Calculated properties

compound & case & functional & remark & total electron-impact ionization cross section at 100 eV [Å²] & total electron-impact ionization cross section at 200 eV [Å²] & total electron-impact ionization cross section at 500 eV [Å²] & total electron-impact ionization cross section at 1000 eV [Å²] \\
\hline
gaseous C7F8 & name: octafluorotoluene & binary-encounter-Bethe (BEB) theory on G0W0 levels//ωB97X-D3(BJ) & not checked against measurements & 19.8 & 17.9 & 11.7 & 7.42 \\